Relaxed structures from a DFT study of the As vacancy at the Ga core of the Frank partial of vacancy type in GaAs (F-43m)

They can include metastable forms and reference structures, such as a clean host or a free molecule. Learned potentials proposed many of the starting structures, and made any amorphous part.

The defect in the dipole's cell (As307Ga308, charge +3), relaxed in r2SCAN:
615
Lattice="21.3215 -21.2769 -1.8854 20.0624 21.2769 1.9412 0 0 16.0337" pbc="T T T"
Ga 26.285 -11.036 0.034
As 26.289 -8.574 0.044
Ga 28.528 -7.596 0.019
As 33.077 -7.457 0.034
Ga 7.871 -6.646 0.041
As 28.508 -5.181 0.048
Ga 24.012 -4.548 0.047
As 7.92 -4.178 0.031
Ga 30.562 -3.868 0.032
Ga 10.283 -3.625 -0.031
Ga 3.359 -2.96 0.028
As 24.103 -2.112 0.048
Ga 26.372 -1.262 0.013
As 3.499 -0.475 0.041
As 37.707 -0.358 0.05
As 19.108 -18.347 0.089
Ga 21.496 -17.583 0.093
As 21.584 -15.12 0.074
Ga 23.94 -14.339 0.062
Ga 16.945 -14.111 0.079
As 23.97 -11.874 0.055
As 17.001 -11.645 0.072
Ga 19.348 -10.956 0.069
Ga 12.435 -10.417 0.078
As 19.38 -8.505 0.068
As 12.45 -7.96 0.091
Ga 21.703 -7.759 0.057
Ga 14.821 -7.4 0.064
Ga 35.281 -6.26 0.052
As 21.711 -5.312 0.062
As 14.855 -4.966 0.067
Ga 17.202 -4.333 0.077
As 35.285 -3.736 0.051
Ga 37.645 -2.853 0.055
As 17.263 -1.911 0.101
Ga 29.515 -1.697 0.141
Ga 19.585 -1.18 0.084
Ga 12.706 -0.603 0.098
Ga 14.954 2.118 0.223
As 12.602 1.73 0.871
Ga 25.108 2.057 1.722
Ga 9.466 7.568 1.791
As 7.358 6.183 1.94
As 14.091 7.66 1.923
As 9.531 10.029 1.879
As 16.309 11.029 1.949
Ga 11.684 11.325 1.914
Ga 27.456 -14.291 2.035
As 27.473 -11.786 2.044
Ga 29.682 -10.622 2.017
As 29.756 -8.156 2.037
Ga 25.152 -7.749 2.05
Ga 31.892 -6.8 2.041
Ga 27.404 -4.328 2.048
As 31.894 -4.28 2.037
As 4.51 -3.84 2.03
Ga 6.899 -3.172 2.033
Ga 34.063 -2.938 2.05
As 7.175 -0.658 2.022
As 34.051 -0.313 2.043
Ga 4.814 0.313 2.02
Ga 31.855 0.984 2.025
As 4.969 2.815 2.01
As 32.151 3.457 2.014
Ga 7.373 3.604 2.019
Ga 34.54 4.021 2.023
As 25.312 4.391 2.03
As 18.526 4.525 2.043
Ga 27.675 4.917 2.004
Ga 20.804 5.32 2.011
As 34.647 6.505 2.01
As 27.725 7.347 1.995
As 20.841 7.751 1.989
Ga 30.108 7.846 2.003
Ga 23.156 8.482 1.994
Ga 16.336 8.59 1.961
As 30.127 10.305 1.997
As 23.191 10.921 1.979
Ga 25.532 11.601 1.981
Ga 18.615 11.871 1.962
As 25.568 14.046 1.974
As 18.641 14.323 1.953
Ga 20.983 15.104 1.963
As 21.05 17.562 1.957
As 22.682 -18.411 2.101
Ga 17.943 -17.496 2.091
As 25.118 -15.15 2.068
As 18.065 -15.016 2.08
Ga 20.427 -14.28 2.079
As 20.484 -11.813 2.071
As 13.53 -11.376 2.07
Ga 22.818 -11.041 2.061
Ga 15.889 -10.741 2.075
As 22.848 -8.577 2.06
As 15.922 -8.284 2.078
As 8.964 -7.576 2.053
Ga 18.272 -7.632 2.074
Ga 11.315 -6.971 2.064
As 25.163 -5.286 2.054
As 18.306 -5.191 2.081
As 11.33 -4.487 2.071
Ga 20.624 -4.456 2.074
Ga 13.74 -4.122 2.07
As 20.729 -2.019 2.08
As 27.74 -1.869 2.055
As 13.714 -1.726 2.078
Ga 23.059 -1.286 2.104
Ga 16.09 -1.078 2.087
Ga 38.952 0.451 2.051
As 22.936 1.15 2.058
As 16.257 1.317 2.1
Ga 18.521 2.097 2.071
Ga 13.985 5.263 2.127
As 11.563 4.746 2.537
As 12.745 1.496 3.389
As 10.849 6.881 3.665
Ga 12.895 8.278 3.906
As 12.895 10.714 3.925
As 15.152 14.251 3.944
As 17.508 17.597 3.948
As 19.97 20.873 3.948
Ga 26.273 -11.039 4.047
As 12.451 -7.95 4.044
Ga 28.505 -7.574 4.029
As 33.079 -7.467 4.046
As 28.489 -5.17 4.047
Ga 3.359 -2.963 4.026
Ga 29.592 -1.73 4.014
As 3.504 -0.48 3.999
Ga 1.164 0.393 3.995
As 30.461 0.508 4.027
Ga 35.355 0.508 4.034
Ga 15.037 2.116 4.032
As 8.553 2.608 4.046
As 35.621 3.038 4.026
Ga 3.75 3.648 3.996
As 28.633 3.906 3.999
Ga 31.047 4.374 4.025
As 21.883 4.473 4.034
Ga 24.177 5.195 4.036
Ga 17.424 5.354 4.047
As 31.161 6.855 4.012
Ga 33.541 7.429 4.016
As 24.275 7.618 3.998
As 17.435 7.784 3.987
Ga 26.619 8.27 3.975
Ga 19.729 8.594 3.995
As 26.645 10.701 3.979
As 19.749 11.038 3.973
Ga 29.022 11.242 3.995
Ga 15.135 11.777 3.952
Ga 22.078 11.798 3.98
As 22.125 14.251 3.97
Ga 24.479 14.965 3.979
Ga 17.472 15.131 3.955
Ga 19.877 18.397 3.956
As 19.11 -18.348 4.099
Ga 21.497 -17.587 4.105
As 21.583 -15.123 4.085
Ga 23.937 -14.344 4.075
Ga 16.949 -14.108 4.079
As 23.962 -11.878 4.066
As 17.011 -11.639 4.075
Ga 19.361 -10.938 4.074
Ga 12.439 -10.407 4.056
As 26.281 -8.576 4.052
As 19.408 -8.479 4.074
Ga 21.736 -7.712 4.064
Ga 14.818 -7.381 4.085
Ga 7.864 -6.643 4.056
Ga 35.282 -6.262 4.058
As 21.785 -5.246 4.068
As 14.845 -4.942 4.096
Ga 24.1 -4.411 4.057
Ga 17.197 -4.33 4.081
As 7.905 -4.17 4.062
Ga 30.574 -3.927 4.052
As 35.286 -3.738 4.05
Ga 37.645 -2.852 4.062
As 17.259 -1.908 4.072
As 24.374 -1.924 4.066
Ga 19.577 -1.175 4.061
Ga 12.711 -0.793 4.136
Ga 26.64 -0.548 4.112
As 37.705 -0.357 4.052
Ga 8.248 0.105 4.147
As 19.564 1.259 4.099
Ga 21.844 2.057 4.058
As 15.164 4.512 4.089
Ga 10.273 -3.649 4.176
Ga 11.021 3.087 4.249
As 10.357 -1.23 4.814
Ga 28.311 1.564 4.778
Ga 9.551 7.321 5.786
As 9.597 9.874 5.834
As 7.345 6.144 5.902
As 13.993 7.531 5.942
Ga 11.682 11.305 5.925
Ga 27.491 -14.313 6.048
As 27.487 -11.804 6.038
Ga 29.71 -10.668 5.956
As 29.767 -8.185 6.005
Ga 31.889 -6.801 6.045
As 4.474 -3.855 6.039
Ga 23.035 -1.294 6.014
As 34.1 -0.338 6.037
Ga 4.668 0.333 6.029
Ga 31.903 0.876 6.017
As 22.942 1.144 6.032
As 4.953 2.816 5.999
As 32.155 3.397 6.014
Ga 7.372 3.596 6.017
Ga 34.533 4.015 6.022
As 25.359 4.359 6.003
Ga 27.711 5.022 5.965
As 34.649 6.501 6.021
As 27.716 7.421 5.986
As 20.852 7.743 5.998
Ga 30.11 7.864 6.005
Ga 16.248 8.523 5.982
Ga 23.166 8.481 5.998
As 30.133 10.318 6.001
As 23.193 10.919 5.985
As 16.284 10.983 5.963
Ga 25.539 11.58 5.99
Ga 18.593 11.848 5.973
As 25.567 14.031 5.986
As 18.631 14.308 5.963
Ga 20.975 15.096 5.97
As 21.048 17.556 5.961
As 22.694 -18.41 6.113
Ga 17.937 -17.495 6.097
As 25.136 -15.151 6.076
As 18.06 -15.014 6.086
Ga 20.421 -14.28 6.084
As 20.48 -11.813 6.078
As 13.54 -11.326 6.075
Ga 22.813 -11.041 6.067
Ga 15.904 -10.737 6.079
As 22.844 -8.578 6.068
As 15.931 -8.29 6.077
Ga 25.147 -7.75 6.051
As 8.977 -7.584 6.057
Ga 18.278 -7.629 6.077
Ga 11.364 -7.102 6.075
As 25.157 -5.29 6.062
As 18.306 -5.192 6.079
As 11.416 -4.673 6.083
Ga 20.623 -4.459 6.062
Ga 27.405 -4.354 6.053
As 31.896 -4.277 6.064
Ga 13.751 -4.017 6.101
Ga 6.84 -3.173 6.063
Ga 34.076 -2.951 6.052
As 20.702 -2.024 6.062
As 27.765 -1.911 6.066
As 13.863 -1.572 6.142
Ga 16.212 -1.036 6.09
As 6.928 -0.643 6.083
Ga 38.96 0.449 6.057
As 16.056 1.369 6.137
Ga 18.384 2.112 6.082
As 18.498 4.537 6.072
Ga 13.889 5.079 6.076
Ga 20.789 5.308 6.051
Ga 25.111 2.02 6.374
As 12.096 3.447 6.384
As 10.387 -1.195 7.343
Ga 28.571 1.787 7.266
As 10.7 6.864 7.845
Ga 12.822 8.2 7.938
As 12.875 10.667 7.936
Ga 26.285 -11.038 8.044
Ga 28.531 -7.607 8.021
As 28.515 -5.194 8.043
As 7.92 -4.178 8.046
Ga 10.284 -3.625 7.984
Ga 3.359 -2.961 8.045
Ga 29.528 -1.71 7.957
Ga 8.336 0.198 7.964
Ga 1.162 0.394 8.033
As 30.517 0.483 8.018
Ga 35.351 0.51 8.049
As 19.572 1.252 8.049
As 8.582 2.818 8.046
As 35.615 3.038 8.03
Ga 3.77 3.648 8.004
As 28.738 4.093 7.966
As 21.916 4.451 8.037
Ga 31.133 4.461 8.002
Ga 24.216 5.19 8.031
As 31.209 6.922 8.01
Ga 33.574 7.483 8.02
As 24.276 7.615 8.002
As 17.445 7.782 7.982
Ga 26.623 8.251 8.013
Ga 19.737 8.592 7.992
As 26.645 10.686 7.999
As 19.75 11.034 7.979
Ga 29.018 11.237 8.003
Ga 15.113 11.762 7.958
Ga 22.076 11.792 7.986
As 15.146 14.244 7.952
As 22.116 14.243 7.977
Ga 24.466 14.954 7.983
Ga 17.468 15.129 7.962
As 17.509 17.598 7.955
Ga 19.884 18.4 7.963
As 19.994 20.876 7.955
As 19.106 -18.346 8.103
Ga 21.495 -17.583 8.107
As 21.583 -15.12 8.088
Ga 23.939 -14.34 8.075
Ga 16.951 -14.109 8.092
As 23.969 -11.875 8.067
As 17.004 -11.643 8.087
Ga 19.351 -10.956 8.084
Ga 12.439 -10.411 8.091
As 26.288 -8.577 8.05
As 19.381 -8.504 8.083
As 12.452 -7.955 8.104
Ga 21.703 -7.761 8.074
As 33.076 -7.458 8.055
Ga 14.824 -7.397 8.076
Ga 7.872 -6.647 8.056
Ga 35.28 -6.258 8.068
As 21.708 -5.315 8.075
As 14.855 -4.963 8.078
Ga 24.008 -4.553 8.07
Ga 17.204 -4.331 8.085
Ga 30.569 -3.882 8.074
As 35.285 -3.735 8.066
Ga 37.645 -2.852 8.07
As 24.094 -2.119 8.066
As 17.263 -1.91 8.104
Ga 26.366 -1.281 8.072
Ga 19.584 -1.18 8.079
Ga 12.706 -0.603 8.111
As 3.499 -0.476 8.057
As 37.703 -0.357 8.059
Ga 21.862 2.023 8.07
As 15.107 4.524 8.12
Ga 17.379 5.354 8.082
As 26.409 1.107 8.15
Ga 14.956 2.118 8.236
Ga 10.711 4.354 8.162
As 12.604 1.73 8.885
Ga 9.466 7.568 9.806
As 14.091 7.659 9.941
As 9.53 10.029 9.892
Ga 11.683 11.324 9.932
Ga 29.68 -10.624 10.03
As 29.754 -8.158 10.048
As 4.511 -3.842 10.046
Ga 6.9 -3.173 10.049
As 7.175 -0.659 10.04
As 34.062 -0.311 10.049
Ga 4.814 0.313 10.037
Ga 31.874 0.987 10.028
As 4.969 2.815 10.027
As 32.158 3.467 10.026
Ga 7.373 3.603 10.036
Ga 34.546 4.024 10.033
As 25.305 4.355 10.043
Ga 27.657 4.909 10.005
Ga 20.819 5.309 10.045
As 7.358 6.183 9.956
As 34.654 6.511 10.026
As 27.733 7.343 10.004
As 20.845 7.744 10.006
Ga 30.114 7.856 10.017
Ga 23.161 8.477 10.008
Ga 16.337 8.589 9.979
As 30.129 10.313 10.01
As 23.193 10.917 9.991
As 16.309 11.028 9.967
Ga 25.536 11.596 9.992
Ga 18.615 11.871 9.979
As 25.569 14.042 9.987
As 18.641 14.323 9.971
Ga 20.983 15.103 9.98
As 21.05 17.561 9.973
As 22.68 -18.411 10.117
Ga 17.941 -17.497 10.107
As 25.116 -15.15 10.084
As 18.064 -15.018 10.096
Ga 20.426 -14.285 10.094
Ga 27.455 -14.29 10.05
As 20.48 -11.821 10.087
As 27.47 -11.786 10.058
As 13.55 -11.343 10.086
Ga 22.815 -11.054 10.075
Ga 15.906 -10.726 10.09
As 22.84 -8.595 10.075
As 15.925 -8.274 10.093
Ga 25.147 -7.778 10.061
As 8.966 -7.572 10.068
Ga 18.274 -7.632 10.088
Ga 11.318 -6.968 10.079
Ga 31.889 -6.802 10.062
As 25.148 -5.327 10.069
As 18.295 -5.193 10.093
As 11.332 -4.483 10.086
Ga 20.611 -4.465 10.082
Ga 27.407 -4.406 10.054
As 31.897 -4.278 10.069
Ga 13.743 -4.121 10.085
Ga 34.067 -2.935 10.065
As 20.687 -2.027 10.086
As 27.734 -1.98 10.066
As 13.716 -1.725 10.092
Ga 22.992 -1.261 10.076
Ga 16.094 -1.079 10.098
Ga 38.95 0.452 10.062
As 22.968 1.169 10.077
As 16.262 1.316 10.111
Ga 25.257 1.955 10.132
Ga 18.528 2.094 10.082
As 18.535 4.523 10.06
Ga 13.985 5.263 10.145
As 11.563 4.747 10.555
As 12.749 1.495 11.404
As 10.847 6.883 11.682
Ga 12.895 8.277 11.923
As 12.894 10.713 11.944
Ga 28.511 -7.592 12.049
Ga 3.359 -2.964 12.042
Ga 29.55 -1.706 12.038
As 3.503 -0.48 12.016
Ga 1.162 0.393 12.011
As 30.544 0.486 12.046
Ga 35.363 0.513 12.046
Ga 15.042 2.113 12.046
As 35.618 3.042 12.042
Ga 3.749 3.648 12.012
As 28.741 4.107 12.035
Ga 31.133 4.472 12.044
As 31.216 6.93 12.028
Ga 33.583 7.473 12.033
As 24.276 7.625 12.013
As 17.438 7.781 12.002
Ga 26.62 8.272 11.986
Ga 19.733 8.592 12.01
As 26.649 10.704 11.992
As 19.751 11.036 11.989
Ga 29.026 11.246 12.011
Ga 15.134 11.777 11.968
Ga 22.08 11.795 11.994
As 22.126 14.249 11.986
As 15.152 14.251 11.961
Ga 24.481 14.963 11.994
Ga 17.472 15.132 11.971
As 17.507 17.598 11.963
Ga 19.877 18.397 11.972
As 19.968 20.873 11.962
As 19.106 -18.348 12.117
Ga 21.495 -17.589 12.123
As 21.58 -15.125 12.103
Ga 23.936 -14.348 12.093
Ga 16.95 -14.115 12.098
As 23.96 -11.883 12.084
As 17.003 -11.649 12.093
Ga 19.35 -10.96 12.092
Ga 26.272 -11.046 12.065
Ga 12.446 -10.398 12.075
As 26.28 -8.586 12.07
As 19.38 -8.508 12.091
As 12.453 -7.943 12.062
Ga 21.703 -7.767 12.081
As 33.078 -7.468 12.065
Ga 14.821 -7.379 12.103
Ga 7.867 -6.642 12.074
Ga 35.281 -6.262 12.074
As 21.709 -5.321 12.085
As 28.498 -5.194 12.067
As 14.842 -4.94 12.114
Ga 24.009 -4.557 12.073
Ga 17.194 -4.332 12.099
As 7.907 -4.17 12.079
Ga 30.56 -3.902 12.067
As 35.288 -3.737 12.066
Ga 37.647 -2.851 12.078
As 24.101 -2.123 12.079
As 17.247 -1.911 12.09
Ga 26.373 -1.265 12.073
Ga 19.561 -1.172 12.079
As 37.709 -0.357 12.066
As 26.408 1.121 12.091
As 19.554 1.26 12.117
Ga 21.845 2.023 12.078
As 8.554 2.608 12.063
As 15.167 4.51 12.105
As 21.912 4.454 12.053
Ga 24.216 5.201 12.057
Ga 17.428 5.35 12.062
Ga 10.276 -3.649 12.194
Ga 12.717 -0.793 12.153
Ga 8.249 0.105 12.164
Ga 11.023 3.086 12.265
As 10.36 -1.229 12.832
Ga 28.63 1.822 12.801
Ga 9.549 7.325 13.804
As 7.343 6.147 13.919
As 9.592 9.88 13.854
Ga 11.68 11.305 13.943
Ga 29.709 -10.664 13.98
As 29.766 -8.181 14.034
Ga 4.667 0.334 14.046
Ga 31.95 0.86 14.047
As 4.952 2.817 14.016
As 32.157 3.402 14.036
Ga 7.372 3.597 14.033
Ga 34.532 4.014 14.046
As 25.348 4.343 14.038
Ga 27.681 5.065 14.013
As 34.653 6.503 14.04
As 13.994 7.529 13.958
As 27.717 7.458 14.012
As 20.855 7.739 14.012
Ga 30.118 7.88 14.025
Ga 16.25 8.522 13.996
Ga 23.167 8.486 14.012
As 30.138 10.332 14.02
As 23.194 10.922 14.003
As 16.285 10.982 13.978
Ga 25.541 11.58 14.005
Ga 18.594 11.848 13.988
As 25.569 14.032 14.002
As 18.631 14.308 13.978
Ga 20.976 15.095 13.986
As 21.048 17.556 13.977
As 22.693 -18.41 14.131
Ga 17.936 -17.497 14.118
As 25.136 -15.15 14.094
As 18.058 -15.017 14.108
Ga 20.419 -14.285 14.105
Ga 27.49 -14.312 14.067
As 20.476 -11.82 14.098
As 27.486 -11.802 14.059
As 13.54 -11.323 14.094
Ga 22.81 -11.051 14.088
Ga 15.904 -10.739 14.097
As 22.838 -8.592 14.087
As 15.926 -8.292 14.096
Ga 25.144 -7.771 14.074
As 8.978 -7.582 14.077
Ga 18.272 -7.636 14.097
Ga 11.366 -7.101 14.095
Ga 31.887 -6.793 14.061
As 25.148 -5.32 14.079
As 18.292 -5.199 14.101
As 11.416 -4.672 14.103
Ga 20.608 -4.47 14.09
Ga 27.404 -4.394 14.073
As 31.894 -4.268 14.071
Ga 13.753 -4.018 14.122
As 4.474 -3.855 14.056
Ga 6.841 -3.173 14.08
Ga 34.082 -2.952 14.07
As 20.664 -2.033 14.091
As 27.754 -1.97 14.064
Ga 22.973 -1.267 14.078
Ga 16.214 -1.037 14.115
As 6.928 -0.643 14.1
As 34.135 -0.344 14.061
Ga 38.958 0.449 14.075
As 22.946 1.162 14.072
Ga 25.219 1.921 14.052
Ga 18.379 2.111 14.1
As 18.503 4.536 14.088
Ga 13.89 5.077 14.091
Ga 20.799 5.302 14.05
As 13.864 -1.573 14.164
As 16.052 1.368 14.157
As 12.095 3.447 14.401
Ga 28.666 1.845 15.272
As 10.387 -1.195 15.361
As 10.698 6.865 15.862
Ga 8.336 0.199 15.981
As 30.545 0.478 16.042
As 26.452 1.124 16.034
Ga 21.84 2.03 16.048
Ga 3.77 3.649 16.022
As 28.743 4.134 16.003
Ga 31.139 4.475 16.025
Ga 24.212 5.206 16.004
As 31.217 6.933 16.028
Ga 33.58 7.488 16.037
As 24.272 7.628 16.026
As 17.446 7.782 15.998
Ga 12.822 8.199 15.954
Ga 26.619 8.266 16.036
Ga 19.737 8.593 16.004
As 12.876 10.666 15.952
As 26.644 10.698 16.023
As 19.75 11.035 15.995
Ga 29.019 11.239 16.024
Ga 15.114 11.761 15.973
Ga 22.077 11.794 16.003
As 15.146 14.244 15.968
As 22.116 14.245 15.995
Ga 24.467 14.954 16
Ga 17.468 15.129 15.979
As 17.509 17.599 15.972
Ga 19.884 18.4 15.98
As 19.993 20.877 15.972
Ga 1.161 0.394 16.051
Ga 35.357 0.509 16.08
As 19.558 1.253 16.078
As 8.582 2.82 16.063
As 35.613 3.037 16.054
As 15.106 4.524 16.135
As 21.914 4.457 16.053
Ga 17.379 5.354 16.094
Ga 10.71 4.356 16.177
